According to HISS, near-interface In_P in the Al2O3/In-terminated InP(001) system (7.8 Å into the InP from interface 2, the lower cation-terminated (001) face of InP against Al2O3, at a site bonded to 4 In) (remark: one site in one model; a metastable level in HSE06; includes a wider rearrangement of the stack; its depth differs with its charge; the same calculation in HSE06 missed its lab check) has a thermodynamic charge-state transition energy (+4/+3) from the valence band top of InP of 0.36 eV.